Ti2NbAl9 [Fmmm] by DFT (LDA) (remark: doubtful: it includes the strain energy of another functional's geometry) => mixing energy relative to TiAl3 and NbAl3 in the I4/mmm structure -1.301 meV atom⁻¹